## SiO2 on Si0.75Ge0.25(001) strained to Si, O atom (bonded to 2 Si at 1.59 to 1.70 Å with an angle of 161°; 2.4 Å from the defect's centre; 0.4 Å into the Si0.75Ge0.25 from the interface) at a Ge vacancy (charge 0; 2.1 Å into the Si0.75Ge0.25 from the interface) in a stack
HSE06 results
remark: one small model of the interface; the alloy is an ordered stand-in
q_IAO(O) in the ground state: -0.94 e

## the second transition state in the aqueous cleavage of the Ge-O bond of Ge(OH)3-OSiH3 (a cluster model of SiGe's oxide) by HF2⁻, no further explicit waters, etchant at 1 mol/L, associative path; at this point: Ge-O breaks and H transfer
B3LYP-D4/C-PCM results
Ge–O_LG distance (LG: leaving group): 2.483 Å
imag. freq. (abs. value): 53 cm^-1